Computed values

With HSE06, we obtain for AsCaSY (R3m) (remark: doubtful) an electron effective mass m* of 0.29 m₀. Calculations on CdMgS6Zn4 (Cm) with PBEsol yield an electron effective mass m* of 0.18 m₀. With HSE06+D3, we obtain for a sheet of MgI2 (R-3m) (1 layer) an electron effective mass m* of 0.38 m₀. With r2SCAN+D3(BJ)-ATM, we obtain for BrClI2Zr2 (P1) (remark: doubtful) an electron effective mass m* of 0.92 m₀. With r2SCAN, we obtain for BeCuGaSe3 (Cm) an electron effective mass m* of 0.16 m₀. Calculations on Li3N12Na (C2/m) with HSE06 yield an electron effective mass m* of 1.12 m₀. Calculations on Cd3ZnTe4 (Cm) with HSEsol yield an electron effective mass m* of 0.10 m₀. With PBEsol, we obtain for MgO5Zn4 (I4/mmm) (remark: doubtful: it relaxed to a cell whose proportions differ from the given one's by over 8%) an electron effective mass m* of 0.21 m₀.